DFT results

Calculations on HfO2: monoclinic HfO2 with 1 Ag, 1 C, 1 O and 1 H added, in charge state +2, structure 830534 with DFT (r2SCAN) yield a net change in energy since the start of -7.22 eV.

Calculations on SiC: 4H-SiC with 2 Al, 1 C and 1 N added, and 2 Si removed, in charge state −2, structure b8331a with PBEsol yield a net change in energy since the start of -4.46 eV.

With PBEsol, we obtain for Si: the Si(001) surface with 1 B, 2 Cl and 1 H added, structure 203e79 a net change in energy since the start of -1.20 eV.

With PBEsol, we obtain for BN: monolayer hexagonal BN with 2 B and 2 O added, and 1 N removed, structure 97236d a net change in energy since the start of 0.97 eV.

With PBEsol, we obtain for In2O3: In2O3 with 1 Ga, 1 O and 1 H added, and 1 In removed, in charge state +1, structure fe0f39 a net change in energy since the start of -0.56 eV.

Calculations on the MoSe₂ monolayer with 2 Se removed and 3 H added (configuration 43997b) with PBEsol yield a net change in energy since the start of 0.04 eV.

With PBEsol, we obtain for GaN: GaN with 3 N removed, in charge state +2, structure 9d70f3 a net change in energy since the start of -0.37 eV.

Calculations on InSe: monolayer InSe with 3 S added and 1 Se removed, structure 7b4e70 with PBEsol yield a net change in energy since the start of 0.12 eV.

With PBEsol, we obtain for MoS2: monolayer MoS2 with 1 Ni and 3 O added, structure 9b63f1 a net change in energy since the start of -4.15 eV.

With PBEsol, we obtain for Al2O3: α-Al2O3 with 1 C and 1 N added, and 1 Al and 2 O removed, structure 3bba19 a net change in energy since the start of -0.14 eV.

With PBEsol, we obtain for WS2: monolayer WS2 with 1 S and 3 H added, structure fbff62 a net change in energy since the start of -1.66 eV.

Calculations on Ge: germanium with 1 B, 1 C and 1 H added, and 2 Ge removed, structure 39d36a with PBEsol yield a net change in energy since the start of -0.02 eV.

With PBEsol, we obtain for SiO2: α-quartz with 1 N and 3 H added, in charge state +1, structure ad0be6 a net change in energy since the start of 0.19 eV.

With PBEsol, we obtain for ZrO2: monoclinic ZrO2 with 1 Cl, 1 Nb and 1 O added, and 1 Zr removed, structure 30669a a net change in energy since the start of -1.03 eV.

With PBEsol, we obtain for MoTe2: monolayer MoTe2 with 1 N, 1 O and 1 H added, and 1 Mo removed, structure 6501cf a net change in energy since the start of 0.71 eV.

Calculations on CdTe: CdTe with 1 As and 3 Se added, and 3 Te removed, in charge state +1, structure 7a7bc5 with PBEsol yield a net change in energy since the start of 0.27 eV.

Calculations on Ru: the Ru(0001) surface with 2 C and 2 O added, structure ad321a with PBEsol yield a net change in energy since the start of -0.77 eV.